Computed values

A niobium-for-tantalum substitution (site 1 of 2) in 4Hb-TaS₂ (1 in 12) was studied in HSE06+D3(BJ), where its density of states within about 0.4 eV of the Fermi energy equals 0.439 states/eV per atom. ScHf₄N₄ (I4/m) was studied in GGA-PBEsol, where its calculated VBM–CBM gap equals 0.0 eV.